Computed values

[DFT-PBE] Ba2ScSbO6 (Fm-3m): change of the mean refractive index with pressure = -1.68 10⁻³ per GPa, largest stress-optic coefficient = 3.13 per TPa, largest acousto-optic figure of merit for longitudinal sound = 0.81 10⁻¹⁵ s³/kg, largest Brillouin figure n⁷p²/ρv = 21.4 10⁻⁹ m² s/kg
[r²SCAN+rVV10] KAlTe2 (I4/mcm): change of the mean refractive index with pressure = 46.10 10⁻³ per GPa, largest stress-optic coefficient = 32.1 per TPa, largest acousto-optic figure of merit for longitudinal sound = 69.64 10⁻¹⁵ s³/kg, largest Brillouin figure n⁷p²/ρv = 1367.2 10⁻⁹ m² s/kg
[DFT-r2SCAN] Sr2MgO2F2 (I4/mmm): change of the mean refractive index with pressure = 1.05 10⁻³ per GPa, largest stress-optic coefficient = 2.75 per TPa, largest acousto-optic figure of merit for longitudinal sound = 0.31 10⁻¹⁵ s³/kg, largest Brillouin figure n⁷p²/ρv = 24.2 10⁻⁹ m² s/kg
[r²SCAN+rVV10] BaSrNH (R3m, rhombohedral): change of the mean refractive index with pressure = 21.84 10⁻³ per GPa, largest stress-optic coefficient = 28.98 per TPa, largest acousto-optic figure of merit for longitudinal sound = 31.65 10⁻¹⁵ s³/kg, largest Brillouin figure n⁷p²/ρv = 1359 10⁻⁹ m² s/kg